SnSiO4 (C2, #5), +2.4% equibiaxial strain in (010) / mBJ / computed smallest valence-to-conduction band gap at the same k-point 4.476 eV
Pd3Rb2Se4 (Fddd, #70), -0.5% [010] uniaxial strain / r2SCAN / computed Eg 1.09 eV
In5Bi3 (I4/mcm), at 1 GPa / PET-OMat-S (machine-learned potential) / mean atomic volume 29.2 Å3/atom
hafnium titanate (Pc, #7), -1% equibiaxial strain in (010) / PBEsol / mean atomic volume 10.4 Å3/atom
Al9NiAgIr (P4mm, #99) / PBEsol / E_f -0.21 eV atom⁻¹
Fe2PtNi2 (I4mm) / PET-OMat-S (machine-learned potential) / lowest optical-branch frequency at the BZ center (negative for an imaginary mode) 92.99 cm-1
GeSi3C3Sn (Pmm2, #25), +3% [100] uniaxial strain / PBE / density of states N(E) averaged over approximately EF ± 0.2 eV 0.147 states/eV per atom / stress along the uniaxial loading direction (positive for tension) 7.313 GPa
Ga4InAs5 (Imm2, #44) / SevenNet-l3i5 (machine-learned potential) / E_f -0.32 eV atom⁻¹
Al2TeSe (P-6m2) / LDA / mean atomic volume 27.2 Å3/atom
silica (P1, #1) / MACE-MPA-0 (machine-learned potential) / E_f -2.94 eV atom⁻¹; vs experiment: SiO2 (phase not stated): formation enthalpy -910.7 kJ/mol (298 K)
Zn2CdSeTe2 (Cm, #8), -1.2% equibiaxial strain in (010) / r2SCAN / conduction-band effective mass 0.11 m₀
Cu3MgO4 (P3m1, #156) / PBEsol / mass density 5.123 g/cm^3 / mean nearest-neighbour distance 1.925 Å / unit cell dimension a 3.163 Å / lattice constant c 20.88 Å / average of the 4 shortest interatomic distances from the Cu site 1.943 Å
Sn2YTlO6 (I-42m, #121) / MACE-MPA-0 (machine-learned potential) (remark: without LO-TO splitting) / highest-frequency Γ mode without LO–TO splitting 640 cm-1
HgZnTe2 (R3m) / PBE+D4 (remark: doubtful: the gap is so narrow that the bands may be crossed or inverted) / computed Eg 0.12 eV
Hf2SSe3 (P3m1, #156), -1% equibiaxial strain in (0001) / PBE+D3(BJ) / unit cell dimension a 3.655 Å / lattice constant c 12.06 Å / mass density 7.449 g/cm^3 / mean nearest-neighbour distance 2.619 Å / minimum distance from Hf to its nearest neighbors 2.537 Å / largest Hf–ligand distance in the first coordination shell 2.670 Å
TiSTe, nanosheet, uniaxial ε = +2% along the shortest lattice translation / r2SCAN (remark: doubtful) / WF 5.03 eV